With r²SCAN, we obtain for a freestanding 1.12 nm thick membrane with (111) surface orientation, made of RuAl (Pm-3m) (13 atomic layers thick, Al-terminated top and bottom, top side covered with 6.5 ordered O adatoms per nm², current in the [10-1] direction at 300 K, site-projected within atomic spheres) a fraction of the ballistic conductance carried by the adsorbed O atoms of 5.3 %, a ballistic conductance projected onto layer 1 from the top (Al), normalised to the total of 1.1 %, a ballistic conductance projected onto layer 2 from the top (Ru), normalised to the total of 17.2 %, a ballistic conductance projected onto layer 3 from the top (Al), normalised to the total of 0.7 %, a ballistic conductance projected onto layer 4 from the top (Ru), normalised to the total of 12.9 % and a ballistic conductance projected onto layer 5 from the top (Al), normalised to the total of 0.2 %.
Calculations on a freestanding 3.03 nm thick membrane with (111) surface orientation, made of OsAl (Pm-3m) (35 atomic layers, Al-terminated on both sides, T = 300 K, transport along [10-1], projected onto atomic spheres) with r²SCAN yield a ballistic conductance projected onto layer 13 from the top (Al), normalised to the total of 0.1 %, a ballistic conductance projected onto layer 14 from the top (Os), normalised to the total of 5.7 %, a ballistic conductance projected onto layer 15 from the top (Al), normalised to the total of 0.1 %, a ballistic conductance projected onto layer 16 from the top (Os), normalised to the total of 5.7 %, a ballistic conductance projected onto layer 17 from the top (Al), normalised to the total of 0.1 % and a ballistic conductance projected onto layer 18 from the top (Os), normalised to the total of 5.8 %.